crystal	space group	system	functional	remark	surface energy [J/m²]
TaW	#2	(010) surface plane, 10.5 Å film	HSE06 hybrid DFT	doubtful: it includes the strain energy of another functional's geometry	3.57
Hf4Se	#122	(100) surface plane, 8.2 Å film	optB88-vdW	doubtful: it includes the strain energy of another functional's geometry	1.47
Sr2CdSb2	#36	(100) surface plane, 7.1 Å film	HISS	doubtful: it includes the strain energy of another functional's geometry	0.77
NiTeS2	#166	(11-20) surface plane, 3.4 Å film	HSE06 hybrid DFT	doubtful: it includes the strain energy of another functional's geometry	0.23
Mg8In3	C2/m	(100) surface, 14.4 Å film	TM	doubtful: it includes the strain energy of another functional's geometry	0.91
RhGe4	#152	(10-10) surface plane, 14.3 Å film	PET-OMat-S (machine-learned potential)	-	0.91
MgSc2Sn2	#127	(100) surface plane, 11.1 Å film	r2SCAN+rVV10	-	1.33
ZrPt6Zn5	#65	(010) surface plane, 12.0 Å film	PET-OMAD-S (machine-learned potential)	-	1.61
NbCrTe5	#11	(100) surface plane, 8.8 Å film	HISS	doubtful: it includes the strain energy of another functional's geometry	0.77
Sr2ZnNAs	P21/m	(100) surface, 19.5 Å film	rSCAN	doubtful: it includes the strain energy of another functional's geometry	0.63
RuPtNi2	I-4m2	(100) surface, 5.4 Å film	HSE06 hybrid DFT	doubtful: it includes the strain energy of another functional's geometry	2.59
BaMg2FeH8	P-3m1	(10-10) surface, 7.8 Å film	PET-OMat-S (machine-learned potential)	-	0.42
TaW3Mo8	#71	(001) surface plane, 4.7 Å film	r2SCAN meta-GGA	-	3.78
TaCrAlC	#187	(11-20) surface plane, 7.4 Å film	r2SCAN meta-GGA	-	2.59
Hf2RhAu3	#99	(110) surface plane, 9.8 Å film	HSE06 hybrid DFT	doubtful: it includes the strain energy of another functional's geometry	1.46
Ta2MoN3	#189	(10-11) surface plane, 9.7 Å film	PET-OMAD-S (machine-learned potential)	-	2.40